DFT results

gaseous S(NH2)2, name: diamidosulfur / binary-encounter-Bethe (BEB) theory on Hartree-Fock orbitals with an ωB97M-V threshold (remark: not checked against measurements) / peak total electron-impact ionization cross section 8.62 Å² / electron energy at the peak of the ionization cross section 73 eV
amorphous In-Ga-Zn oxide (In:Ga:Zn = 4:2:3), Zn atom (bonded to 4 O; 3.86 Å from the defect) at an O vacancy holding one H (charge +1; as H on metal; the missing O was bonded to 3 In and 1 Zn; nearest metals In at 1.9 Å, Zn at 2.0 Å, In at 2.5 Å, In at 3.1 Å and Zn at 3.5 Å) / LAK on r2SCAN geometries (remark: such values missed their lab check; a learned potential made the glass) / quadrupole coupling C_Q of ⁶⁷Zn 35.1 MHz